DFT results

When Na2CuBi3ZrS8 [C2/m] is calculated with DFT-HSE06, the mean bond length between the Cu site and its 6 nearest neighbours is 2.761 Å.
When the magnesium indium aluminum telluride MgInAlTe₄ [I4̄] is calculated with DFT (LDA), the softest optical mode frequency at q = 0 (negative if unstable) is 53.04 cm-1.
We ran DFT-HSE06 on Ba₃Ga₃Si₂SbO₁₄ [P321] and found that its formation energy is -2.6 eV atom⁻¹.
We ran PET-OMat-S (machine-learned potential) on Mo₂WPt₆Cu₃ intermetallic [Cmmm] (ε_biax = +2% in the (001) plane, all other strains zero) and found that its strain-induced change in total energy is 16.15 meV per atom and its avg. in-plane stress (+ = tension) is 8.339 GPa.
We ran r²SCAN+D3(BJ) on SiBr₄ [I4̄3m] (at a pressure of 2 GPa) (remark: doubtful: two programs disagree under rev-vdW-DF2) and found that its electron band mass is 1.07 m0.
When Sr₂IrRhZn₄ intermetallic [Amm2] is calculated with PET-OMAD-S (machine-learned potential), the G_VRH is 24.01 GPa, the Young's modulus E in the Hill approximation is 62.33 GPa, the Poisson's ratio (Voigt–Reuss–Hill average) is 0.298, the longitudinal sound velocity vl (polycrystalline) is 3.375 km s⁻¹, the polycrystalline shear wave velocity is 1.810 km s⁻¹ and the Debye temperature derived from elastic moduli is 219.0 K.
When Sr₄RhAg₃ intermetallic [R3̄m] is calculated with DFT-r2SCAN, the formation energy is -0.2 eV atom⁻¹.
We ran TPSS on Mg₅Pd₄Co intermetallic [P4/mmm] and found that its density of states within about 0.2 eV of the Fermi energy is 0.397 states/eV per atom.